According to DFT (r2SCAN), Ag on the Cu site (AgCu) in CuYF6 in R-3 (1 out of 4) (remark: doubtful) has a net spin moment of the cell of 4 μB.
According to hybrid DFT (HSE06), a neutral Ca vacancy (12-fold site) in Ca3Mg2Cu2P4 in P-3m1 (33-atom cell) has a calculated widest gap near the Fermi level of 0.864 eV and a calculated gap between filled and empty levels of 0.000 eV.
At the hybrid DFT (HSE06) level, a neutral Zn-on-Ni antisite defect (ZnNi) (site 2 of 2) in SnZnNi6 in P-6m2 (24-atom simulation cell, with respect to the elemental phases) (remark: doubtful: it includes the strain energy of another functional's geometry) shows a formation energy of -0.04 eV.
At the DFT-PBEsol level, a neutral Zn vacancy (VZn) (site 2 of 2) in Zn3CuHf4 in P4/mmm (32-site supercell) shows a density of states within about 0.4 eV of the Fermi level of 0.801 states/eV per atom.
At the r²SCAN+SOC level, Mo on the Ta site (MoTa) in Al2Ta3C in P4132 (1 out of 12) (remark: doubtful) shows a substitution energy of 0.63 eV.
According to rVV10, Sc on the Zr site (ScZr) in TiZrTe4 in P2/m (1 out of 4) has a substitution energy of -0.44 eV.
At the DFT-PBEsol level, a neutral Se vacancy in CsRbTeSe in P3m1 (36-atom cell) shows a mean outward shift of the defect site's first shell of neighbours of -1.340 Å and a largest shift of a host atom of 1.340 Å.
According to DFT-PBEsol, the neutral Ag self-interstitial (Ag(i)) in AgPdRb2F6 in I4/mmm (30-atom simulation cell, with respect to the elemental phases) has a formation energy of 2.18 eV.
According to DFT-PBEsol, a (110) slab of CsCl-type RuHf (13.6 Å thick layer) has a density of states within about 0.2 eV of the Fermi level of 0.537 states/eV per atom.
At the r²SCAN+SOC level, Nb substituting for Ta in TaW in P4/nmm (1 in 16) (remark: doubtful: it includes the strain energy of another functional's geometry) shows a substitution energy of 0.09 eV.
According to hybrid DFT (HSE06), Sr on the Na site (SrNa) in Na2RbCsSe2 in P4mm (1 out of 8) has a calculated widest gap near the Fermi level of 2.647 eV and a calculated gap between filled and empty levels of 0.000 eV.
At the r²SCAN+D3(BJ) level, a (11-20) slab of Al3InPAs3 in P3m1 (10.1 Å thick layer) (remark: doubtful: it includes the strain energy of another functional's geometry) shows a surface energy of 0.81 J/m².